Calculations on RhCo(10-10) surface (space group #166) (6.0 Å film) with PBEsol yield an electron work function of 4.7 eV.
Calculations on a (11-20) film of Ta2C (about 8 Å thick) with PBEsol yield an electron work function of 4.0 eV.
With PBEsol, we obtain for ordered Ta2Se0.5S0.5(110) surface (space group #99) (7.1 Å film) an electron work function of 4.2 eV.
With revPBE, we obtain for an arsenic substitutional on sulfur (next to 6 Ge) in a sheet of Sc2Ge2S5 (20% As) an electron work function of 6.5 eV.
With PBE, we obtain for CoAuAs2S2(100) surface (space group #4) (11.8 Å film) an electron work function of 4.9 eV.
Calculations on a (10-10) film of ScCuSi (about 11 Å thick (on the ordered crystal's own axes), with Li for the outermost Sc) with r²SCAN+D3(BJ) yield an electron work function of 3.9 eV.
Calculations on Ti2CSi(010) surface (space group #26) (4.7 Å film) with r2SCAN yield an electron work function of 4.4 eV.
Calculations on ordered Ta0.5Nb0.5Al3(010) surface (space group #12) (9.6 Å film) with PBE yield an electron work function of 4.4 eV.
With PBE, we obtain for the (100) surface of TiPtSi2 (space group Pmn21) (4.0 Å film) an electron work function of 4.7 eV.
Calculations on SnCuO2(100) surface (space group #129) (7.7 Å film) with revPBE+D3(BJ) yield an electron work function of 4.5 eV.
Calculations on PtNiGeSi(010) surface (space group #26) (12.0 Å film) with PBEsol yield an electron work function of 4.6 eV.
With r2SCAN, we obtain for the (001) surface of Zn2C (space group P42/mnm) (8.2 Å film) an electron work function of 4.6 eV.